formula  space group  system  functional  average volume per atom [Å³/atom]
ZrTe2 (zirconium ditelluride)  R-3m  -  r²SCAN+D3(BJ)  31.4
Y2TiMoCSi2  Cm  Cm order with 33% unlike pairs  MACE-MPA-0 (machine-learned potential)  17.6